Computed values

clean Mo(110), reaction hexyne → C6H9* + H* (by C-H scission; hexyne = 3-hexyne), surface cell area 1.12 nm² by RPBE//r2SCAN+rVV10 (remark: not checked against measurements) -> reaction energy (from the separated reactants to the adsorbed products, with the surface annealed) -2.57 eV
NH* → H* + N* on NH-precovered Rh(111) (6.0 NH/nm²), supercell area of 1.01 nm² by optB88-vdW//rev-vdW-DF2 (remark: not checked against measurements; the layer rearranges into a higher form than its reference, and a lower one may exist) -> reaction energy (each species adsorbed separately) 0.15 eV
dissociation of surface-bound cyclo[C(CH$_2$CH$_3$)CH$_2$CH$_2$CH$_2$CH$_2$] into cyclo[C(CH$_2$CH$_3$)CH$_2$CH$_2$CH$_2$CH]* and H* on CoSi$_2$(111) terminated by Si by RPBE//rev-vdW-DF2 (remark: not checked against measurements) -> reaction energy (each species adsorbed separately) 0.13 eV
splitting of SiClCH2CHCH2* into CH2CHCH2* + SiCl* on the mixed nickel/silicon-terminated NiSi(111) surface by rev-vdW-DF2 (remark: not checked against measurements; the surface itself rearranges) -> reaction energy (each species adsorbed separately) -0.71 eV
the reaction CH3O* → HCHO* + H* on Al/Ni-terminated NiAl(110) by rev-vdW-DF2 (remark: not checked against measurements) -> reaction energy (each species adsorbed separately) 0.61 eV
cleavage of adsorbed BN(C(CH$_3$)(NCH$_3$))(CH$_3$) into surface-bound N,N'-dimethylacetamidinate and B* on the (0001) face of ruthenium, Me-amd: N,N'-dimethylacetamidinate by r2SCAN+rVV10//rev-vdW-DF2 (remark: not checked against measurements) -> reaction energy (each species adsorbed separately) 0.51 eV
a-SiO$_2$ (4.1 OH/nm²), reaction O-H* + Ru(PhEt)(Et-chd) → O-Ru(PhEt)(Et-chd·H)* (Ru(PhEt)(Et-chd) = (1-ethyl-1,4-cyclohexadiene)(ethylbenzene)ruthenium) at a full inhibitor layer of acetic acid (bound by AcOH + OH* → C2H3O2* + H2O; 3.4 per nm²), less one molecule per cell,, surface cell area 1.45 nm² by optB88-vdW//r2SCAN+rVV10 (remark: not checked against measurements; a spectator ligand has slipped on or left its metal; one patch of a glass that a learned potential made; the slab has a lower form) -> reaction energy (from the separated reactants to the adsorbed products) -0.38 eV
TiN(111), with a full layer of O in the places of the next N, and H on one O in three, reaction O-H* + AlMe2(OiPr) → O-AlMe2* + iPrOH (AlMe2(OiPr) = isopropoxodimethylaluminium), 0.93 nm² cell by r2SCAN+rVV10 (remark: not checked against measurements) -> reaction energy (from the separated reactants to the adsorbed products) -2.59 eV, reaction energy (from the separated reactants to the separated products) -0.45 eV, reaction energy (from the separated reactants to the separated products, with the surface annealed) -0.83 eV, desorption energy of the gaseous product 2.14 eV
reaction Ti(C6H6)* → Ti* + C6H6* on Si-terminated TiSi(210) (axes b < c < a) by RPBE//rev-vdW-DF2 (remark: this method puts whole depositions too far uphill) -> reaction energy (each species adsorbed separately) 1.50 eV
loss of one O atom from adsorbed MoOI$_4$ to the surface, forming MoI$_4$* and O*, on Si-terminated Mo$_3$Si(110) by optB88-vdW//rev-vdW-DF2 (remark: this method puts whole depositions too far uphill) -> reaction energy (each species adsorbed separately) -0.40 eV
reaction WH2Cp2* + O* → WH2(cyclo[CCHCHCHCH])(Cp)* + OH* on W(110) by rev-vdW-DF2 (remark: this method puts whole depositions too far uphill) -> reaction energy (each species adsorbed separately) 0.48 eV
clean Pt(111), reaction MoO2Cl* → MoO2* + Cl* (further dissociation; following MoO2Cl2 → MoO2Cl* + Cl*; the grafted Mo is bonded to three Pt of the surface), 1.07 nm² supercell by RPBE//r2SCAN+rVV10 (remark: not checked against measurements; its electronic state is in doubt) -> reaction energy 0.67 eV, reaction energy (to the product, at the best site found) 0.69 eV